DFT results

[r2SCAN+rVV10] ScF₃(100) surface at its five-coordinated site, top Sc atom (originally bonded to 5 F) carrying 2 CH3CN, surface unit cell of 1.62 nm² (remark: a state may be metastable; includes a rearrangement of the surface): Bader charge of the Sc atom = 2.29 e, total Bader charge of the ligands = 0.13 e, outward displacement of the Sc atom = 0.21 Å, length of the Sc atom's shortest bond to the surface = 2.04 Å, number of the Sc atom's remaining bonds to the surface = 5